Formula  Symmetry  System  Functional  Typical nearest-neighbor distance d(Zr–Zr) [Å]  Typical distance d(Zr–Ru) to the closest Ru atom [Å]  Typical nearest-neighbor distance d(Ru–Ru) [Å]
elemental ruthenium  #194  random substitution of ruthenium by zirconium, 12.0 defects per 100 lattice sites  PBEsol  2.88  2.64  2.60